Calculated properties

- low-density a-InGaZnO4 (ρ = 5.53 g/cm³), O atom (of those within 4 Å) whose 1s level changes most at an O vacancy (charge +2): r2SCAN with a full core hole (remark: such values missed their lab check; a learned potential made the glass; some sites include a lasting rearrangement of the glass) mean O K-edge absorption onset over 16 sites (cross-section threshold 0.25 Mb, 1 eV broadening, calibrated to the measured ZnO peak) 531.76 eV, lower end of the range of oxygen K-edge onsets across 16 sites (defined at 0.25 Mb, 1 eV spectral broadening, energy axis calibrated with the measured ZnO peak) 530.48 eV, O K-edge onset (σ = 0.25 Mb, 1 eV broadening, calibrated to expt. ZnO peak, max. of 16 sites) 533.05 eV, 1σ(E_onset) for O K-edge absorption over 16 sites 0.74 eV, centre of gravity of the oxygen K-edge absorption spectrum over 528–548 eV, with 1 eV broadening and calibration to the measured peak of ZnO, averaged across 16 sites 538.40 eV, center of gravity of the O K-edge absorption spectrum between 528 and 548 eV (broadened by 1 eV, calibrated against the measured peak of ZnO, lowest of 16 sites) 537.96 eV